Calculated properties

Formula  Space group  Theory  Enthalpy of formation [eV/atom]
RuRh  P-6m2  LDA+SOC  0.0
B5Al3P5As3  P3m1  PET-OMAD-S (machine-learned potential)  -0.1
AuAlSeTe  I212121  DFT-r2SCAN  -0.4
PbSnSeTe  Pmm2  DFT-PBEsol  -0.4
BGa3In2Sb6  Pmm2  PET-MAD-S 1.6 (machine-learned potential)  0.0
Ba2O5RbTa  Immm  SevenNet-l3i5+D3(BJ) (machine-learned potential)  -2.7
Hf3Te2  I4/mmm  RPA@r2SCAN  -0.7
HgSeSn3Te3  Amm2  DFT-PBEsol  -0.3